{"compound": "Zn₂Cd₃S₃Te₂", "space_group": "I-4m2", "system": "(100) surface plane, 8.4-Å-thick slab", "method": "LDA", "EA [eV]": 4.36}
{"compound": "Be₂SrN₂", "space_group": "I4/mcm", "system": "(100) surface plane, 8.4-Å-thick slab", "method": "HSE06", "EA [eV]": 2.45}
{"compound": "Ca2HgBr6", "space_group": "C2/m", "system": "sheet, 3 layers", "method": "r2SCAN+D3(BJ)-ATM", "EA [eV]": 4.93}
{"compound": "InYSe₂", "space_group": "R3m", "system": "(11-20) surface plane, 6.1-Å-thick slab", "method": "LDA", "EA [eV]": 3.28}
{"compound": "Zn₂Hg₂CdTe₅", "space_group": "R3m", "system": "(010) surface plane, 6.7-Å-thick slab", "method": "mBEEF", "EA [eV]": 4.10}
{"compound": "Al₆AsSb₅", "space_group": "C2", "system": "(100) surface plane, 19.3-Å-thick slab", "method": "HSE06", "EA [eV]": 4.10}
{"compound": "NbTaSnO₆", "space_group": "Cm", "system": "(010) surface plane, 3.8-Å-thick slab", "method": "HSEsol", "EA [eV]": 3.01}
{"compound": "Sr₅N₂S₂", "space_group": "C2/m", "system": "(100) surface plane, 11.3-Å-thick slab", "method": "HSE06", "EA [eV]": 1.83}
{"compound": "SrSnO3", "space_group": "Cmcm", "system": "(110) surface, 9.2 Å film", "method": "AM05", "EA [eV]": 2.78}
{"compound": "AmOCl", "space_group": "P4/nmm", "system": "(101) surface plane, 13.6-Å-thick slab", "method": "HSE06", "remark": "doubtful", "EA [eV]": 3.66}
{"compound": "Cd₄MgSe₅", "space_group": "Cm", "system": "(010) surface plane, 8.6-Å-thick slab", "method": "PBEsol", "EA [eV]": 4.24}
{"compound": "Pb3SSeTe", "space_group": "C2/m", "system": "(100) surface, 13.0 Å film", "method": "HSE06", "EA [eV]": 3.54}
{"compound": "wurtzite BP", "space_group": "P6₃mc", "system": "(10-10) surface plane, 16.5-Å-thick slab", "method": "r²SCAN", "EA [eV]": 4.42}
{"compound": "Ta₂MnF₁₂", "space_group": "P-1", "system": "atomically thin sheet, N = 2 layers", "method": "rVV10", "EA [eV]": 4.59}
{"compound": "CaTl2Br4", "space_group": "C2/m", "system": "(100) surface, 18.3 Å film", "method": "HISS", "EA [eV]": 2.53}
{"compound": "Sn₄TiS₅Se₅", "system": "atomically thin sheet", "method": "LDA", "remark": "doubtful", "EA [eV]": 5.97}